[HSE06] Ba₂Au₅As₃ in C222, zinc at the gold position (Zn_Au) (site 4 of 4), 1 in 15 (remark: doubtful: it includes the strain energy of another functional's geometry): substitution energy = -0.01 eV
[HISS] InGaB₂As₄ in P1, (010) facet, 3.7 Å film: E_vac − E_VBM = 5.91 eV
[PBEsol] Zr2Ti2C3N in R-3m, (11-20) surface, 7.9 Å film: calculated E_g = 0.00 eV
[r2SCAN] Nb₄VC₅ in C2/m, silicon at the carbon position (Si_C) (next to 4 Nb and 2 V), 1 in 15: cell length a = 10.40 angstrom, unit-cell edge length b = 3.180 angstrom, lattice parameter c = 7.725 angstrom, relative change in volume per atom = 3.042 %
[LDA] NpS in Fm-3m: calculated E_g = 0.00 eV
[r²SCAN+D3(BJ)-ATM] HfMoO₄ in I4₁/amd, (110) facet, 3.5 Å film: E_vac − E_VBM = 3.86 eV
[EAM (force field)] Fe₅AgPt₃Ni in Pmm2: Hill shear modulus = 45.96 GPa, aggregate Young's modulus Y (VRH) = 126.4 GPa, ω_max(Γ) of the simulation cell = 256.6 cm^-1, isotropic Poisson ratio (VRH) = 0.375, aggregate compressional wave velocity V_P = 4.138 km/s, transverse sound velocity v_t of the polycrystalline aggregate = 1.850 km/s
[HSE06] Fe₂Co₅Ge in Pbam, (100) facet, 4.9 Å film: density of states N(E) averaged over approximately E_F ± 0.2 eV = 0.272 states/eV per atom, spin polarisation near the Fermi level = 1.91 %, maximum atom-resolved spin moment = 3.342 μ_B
[r2SCAN] TiVRu in I4mm, hafnium at the titanium position (Hf_Ti), 1 in 9: density of states N(E) averaged over approximately E_F ± 0.4 eV = 0.499 states/eV per atom
[r2SCAN] InAl₂P₂As in Cm, (010) facet, 4.0 Å film: electron affinity = 3.56 eV
[mBEEF] Nb₂VMo in F4̄3m, neutral vacant vanadium site (Va_V), 32-atom cell: density of states N(E) averaged over approximately E_F ± 0.4 eV = 1.077 states/eV per atom
[HSE06] Ni₂SnSb in Pmmn, (100) facet, 11.9 Å film (remark: doubtful: it includes the strain energy of another functional's geometry): specific surface energy = 1.28 J m-2
[MACE-MPA-0 (machine-learned potential)] PdZn₃ in I4/mmm, neutral vacant palladium site (Va_Pd), 36-atom cell, Zn-rich: energy of formation = 0.44 eV
[PBEsol] HfTi₃C₂N₂ in R3m: mean atomic volume = 10.2 Å³/atom
[HSE06] PtPd₁₄Bi in Amm2, neutral platinum-on-palladium antisite (Pt_Pd) (site 2 of 7), 32-atom cell: density of states N(E) averaged over approximately E_F ± 0.4 eV = 1.076 states/eV per atom
[HSE06] SrCa₈Pd₆ in R3̄: density of states N(E) averaged over approximately E_F ± 0.4 eV = 0.384 states/eV per atom